Simulation summary

La2Mg3Sn4 (Cmce), interstitial H; DFT (r2SCAN); single-atom hydrogen binding energy in the host -0.01 eV; excess volume of the cell with one added H atom over the pristine cell 3.8 Å3; difference in total cell magnetic moment (with minus without one interstitial H atom) 0.00 μ_B
Be1 Cd3 Se4 (P-43m, cubic), Sn_Se center; the study of a defect (r2SCAN+rVV10, against HSE06's band edges); defect formation energy at mid-gap under the most favorable growth conditions 2.17 eV
zinc-blende MgSe (F-43m); r2SCAN+rVV10, averaged at 300 K; ⟨mh*⟩ 1.29 mₑ
In3CrO6 (R-3); hybrid DFT (HSE06); computed electronic band gap 2.98 eV